DFT results

| crystal | system | functional | remark | length of the Al–O bond [Å] | length of the Al–Cl bond [Å] | smallest r(Al–O) to a substrate atom [Å] | longest Al–O bond length to the surface [Å] | z coordinate relative to the highest non-hydrogen atom of the slab without adsorbate [Å] |
|---|---|---|---|---|---|---|---|---|
| monoclinic HfO2(-111) hydroxylated to 2.3 bridged and 2.3 terminal OH groups/nm² | Al atom (in AlClHO; bonded to O and Cl, and to 2 O of the surface) of the adsorbed product of the step O-AlMeCl* + H2O → O-AlCl(OH)* + CH4 (earlier: AlMe2Cl monomer binds at O-H and loses Me as CH4), surface coverage 0.76 nm⁻² | r²SCAN+rVV10 | the product may have lower forms | 1.78 | 2.10 | 1.73 | 1.80 | 0.7 |